Computed values

crystal  space group  theory  result
LaNiAu₂  Cmcm  r2SCAN  nearest-neighbour Ni–Au distance 2.66 Å; nearest-neighbour La–Ni distance 2.82 Å
Na3La2NpS6  C2/m  r2SCAN+rVV10  nearest-neighbour Np–S distance 2.82 Å; nearest-neighbour La–S distance 2.88 Å; nearest-neighbour Na–S distance 2.94 Å
YbGa₂Al₂  I4/mmm  r2SCAN  nearest-neighbour Ga–Ga distance 2.43 Å; nearest-neighbour Ga–Al distance 2.58 Å; nearest-neighbour Yb–Ga distance 3.20 Å
K₃MnO₃Se  R3c  r2SCAN  nearest-neighbour Mn–O distance 1.67 Å; nearest-neighbour Mn–Se distance 2.33 Å; nearest-neighbour K–O distance 2.70 Å
Ti₂NbZn₆  P6/mmm  r2SCAN  nearest-neighbour Zn–Zn distance 2.43 Å; nearest-neighbour Ti–Zn distance 2.84 Å; nearest-neighbour Nb–Zn distance 2.85 Å
Hf₅Ge₄  Pnma  r2SCAN  nearest-neighbour Ge–Ge distance 2.63 Å; nearest-neighbour Hf–Ge distance 2.64 Å
MgZrSb  I4/mmm  r2SCAN  nearest-neighbour Mg–Sb distance 2.89 Å; nearest-neighbour Zr–Sb distance 3.05 Å
MnAl(HPO4)2(OH)·6H2O  P-1  r2SCAN+U+rVV10  nearest-neighbour H–O distance 0.97 Å; nearest-neighbour P–O distance 1.52 Å; nearest-neighbour Al–O distance 1.85 Å; nearest-neighbour Mn–O distance 2.12 Å